Calculated properties

compound	space group	case	theory	remark	result
GeSi3C3Sn	C2	P substituting for C (site 4 of 4), 1 in 12	MACE-MPA-0 (machine-learned potential)	-	substitutional energy -0.45 eV
LiO	P4_2/mnm	potassium-for-lithium substitution (KLi), sublattice concentration 1/16	DFT-PBEsol	-	substitutional energy 1.53 eV
Hf2GeAs3	P-4m2	-	vdW-DF3-opt1	-	density of electronic states g(E) within roughly 0.4 eV on either side of the Fermi level 0.317 states/eV per atom
Nb3CaO6	Immm	-	DFT (r2SCAN)	-	cell parameter a 6.677 angstrom; lattice parameter b 7.081 angstrom; c lattice constant 10.28 angstrom
InScN2	R3m	sulfur-for-nitrogen substitution (SN) (site 2 of 8), sublattice concentration 1/24	hybrid DFT (HSE06)	doubtful: the k-mesh, or the interpolation on it, may be too coarse	calculated maximum gap around the Fermi energy 1.619 eV
AlPt2Mg	P4/mmm	-	DFT-PBEsol	-	enthalpy of formation -0.96 eV/atom
Al2Ag2La	P4/nmm	-	r2SCAN+D3(BJ)-ATM	-	enthalpy of formation -0.37 eV/atom
half-Heusler RuVSb	-	(110) facet, slab thickness = 12.7 Å	DFT (LDA)	doubtful: it includes the strain energy of another functional's geometry	γ_surf 2.02 J/m²
Ta2W	Cmcm	-	r2SCAN+SOC	doubtful: it includes the strain energy of another functional's geometry	enthalpy of formation -0.07 eV/atom
hexagonal InN	-	tungsten-for-indium substitution (WIn), sublattice concentration 1/18	DFT (r2SCAN)	-	cell parameter a 3.556 angstrom; c lattice constant 5.772 angstrom; mean dopant-site bond length (CN = 4) 1.910 angstrom; relative variation of the volume per atom 1.056 %
NbZrO4	I4_1md	-	DFT (LDA)	doubtful: it includes the strain energy of another functional's geometry	enthalpy of formation -3.33 eV/atom
Zn3Cu2Ta	P4/mmm	neutral zinc on the tantalum site (ZnTa), 24-atom simulation cell, with respect to the elemental phases	DFT (r2SCAN)	-	formation energy 0.64 eV
Al2Cu2Ca	I4/mmm	-	DFT-PBEsol	-	average volume per atom 17.5 Å³/atom
CoFe2	P-3m1	nickel-for-cobalt substitution (NiCo), sublattice concentration 1/9	DFT-PBEsol	-	substitutional energy 0.31 eV
Ni2ScP2	P-3m1	tantalum-for-scandium substitution (TaSc), sublattice concentration 1/6	PET-OMat-S (machine-learned potential)	-	substitutional energy 1.50 eV
InSn2Sb	I-42d	(110) surface, 7.0 Å film	SevenNet-l3i5 (machine-learned potential)	-	γ_surf 0.19 J/m²
VSn3S3Se5	Pm	-	HSEsol	-	net magnetic moment μ 0.08 μB per atom
Sc2RuNi	P4/mmm	(110) surface, 6.7 Å film	hybrid DFT (HSE06)	-	workfunction 3.97 eV
Sn2Pb5S7	P-1	(001) facet, slab thickness = 9.2 Å	HSE12s	-	calculated minimum direct band gap 1.098 eV
pseudobrookite Ti2MgO5	-	tungsten-for-magnesium substitution (WMg), sublattice concentration 1/6	SCAN+rVV10	doubtful: it includes the strain energy of another functional's geometry	substitutional energy 5.63 eV
AlCuCa	Pnma	(100) facet, slab thickness = 3.5 Å	WC	doubtful: it includes the strain energy of another functional's geometry	γ_surf 1.16 J/m²
CsGaBiH	P3m1	(11-20) surface, 11.3 Å film	DFT (r2SCAN)	-	ionisation energy 3.69 eV
Al2PdPt2Zr3Mg	Amm2	(110) facet, slab thickness = 5.2 Å	DFT (r2SCAN)	-	avg. NN distance rNN 2.607 angstrom; film thickness measured between the outermost atomic centers 4.274 angstrom; minimum nearest-neighbour distance 2.517 angstrom
Mn2Ge	P6_3/mmc	silver-for-manganese substitution (AgMn) (11-fold site), 25% Ag substitution	HSE12s	-	density of electronic states g(E) within roughly 0.4 eV on either side of the Fermi level 0.272 states/eV per atom; spin polarization ratio near the Fermi energy 1.06 %; total spin magnetic moment of the cell 13.49 μB; largest on-site spin moment 4.665 μB